Calculated properties

ramsdellite-type TiO2 was studied in r²SCAN, where its wavenumber of the lowest-lying optical phonon at the Brillouin zone centre (negative if imaginary) equals 57.80 cm-1, its orientationally averaged electronic relative permittivity ε_r,∞ equals 5.729 and its n_avg (long-wavelength limit, mean over directions) equals 2.393. In experiments on TiO2 (phase not stated), the refractive index is 2.71 (polymorph). In experiments on TiO2 (rutile, P42/mnm), the electronic permittivity is 7.37 (weighted mean over directions).
Within HSE06+D3(BJ), CdI2-type HfSe2 (-1.6% uniaxial strain along [11-20]) is found to have a wavenumber of the lowest-lying optical phonon at the Brillouin zone centre (negative if imaginary) of 110.2 cm-1.
Within PET-MAD-S 1.6 (machine-learned potential), WP2 [C2/m] (+3% uniaxial strain along [100]) is found to have a wavenumber of the lowest-lying optical phonon at the Brillouin zone centre (negative if imaginary) of 130.8 cm-1.
Within r²SCAN, Ta2In [I4/mmm] is found to have a wavenumber of the lowest-lying optical phonon at the Brillouin zone centre (negative if imaginary) of 145.0 cm-1.
BaPdSiGe2 [I4mm] (+1% biaxial strain in the (100) plane) was studied in MACE-MPA-0 (machine-learned potential), where its wavenumber of the lowest-lying optical phonon at the Brillouin zone centre (negative if imaginary) equals 90.19 cm-1.
Within GGA-PBEsol, GaAlO3 [P2_1/m] is found to have a wavenumber of the lowest-lying optical phonon at the Brillouin zone centre (negative if imaginary) of 108.9 cm-1.
Within r²SCAN, AgBO2 [C2/m] is found to have a wavenumber of the lowest-lying optical phonon at the Brillouin zone centre (negative if imaginary) of 88.16 cm-1.
Ti2Ni [I4/mmm] (+2.4% biaxial strain in the (001) plane, other dimensions held) was studied in HSE06, where its wavenumber of the lowest-lying optical phonon at the Brillouin zone centre (negative if imaginary) equals 151.5 cm-1.
VMoSi2 [Pmm2] was studied in PET-MAD-S 1.6 (machine-learned potential) (remark: doubtful: it relaxed to a cell whose proportions differ from the given one's by over 8%), where its wavenumber of the lowest-lying optical phonon at the Brillouin zone centre (negative if imaginary) equals 172.2 cm-1.
Within rVV10, 2H-TaSe2 [P63/mmc] (+3.38% shear strain between [1-100] and [0001]) is found to have a wavenumber of the lowest-lying optical phonon at the Brillouin zone centre (negative if imaginary) of 14.64 cm-1.
Within PET-OMat-S (machine-learned potential), V6RhSi [Pm-3] is found to have a wavenumber of the lowest-lying optical phonon at the Brillouin zone centre (negative if imaginary) of 157.3 cm-1.
Within WC, YAuAgAl [F-43m] is found to have a wavenumber of the lowest-lying optical phonon at the Brillouin zone centre (negative if imaginary) of 83.21 cm-1.